First-principles data

Calculations on a neutral N interstitial in ScTiP (P4/nmm) (48-atom cell) with HSE yield a DOS within ~0.4 eV of E_F of 0.550 states/eV per atom.

Calculations on Li substituting for Zn (next to 2 Au, 6 Mg and 2 Zn) in Mg3Au2Zn4 (C2/m) (1 in 16) with DFT-LDA yield a DOS within ~0.4 eV of E_F of 0.296 states/eV per atom.

With SOGGA11, we obtain for C-site S (site 4 of 4) in titanium tantalum niobium carbide (Ti₄Ta₃NbC₈) (P-1) (1 out of 16) a DOS within ~0.4 eV of E_F of 0.327 states/eV per atom.

Calculations on a neutral Si monovacancy (site 1 of 3) in calcium gold silicide (Ca₄Au₅Si₃) (Cm) (36 atoms/cell) with r²SCAN yield a DOS within ~0.4 eV of E_F of 0.332 states/eV per atom.